Simulation summary

| Formula | Symmetry | Theory | Remark | Static dielectric constant |
|---|---|---|---|---|
| AgAlSnTe₄ | I4̄ | PBEsol | doubtful | 15.2 |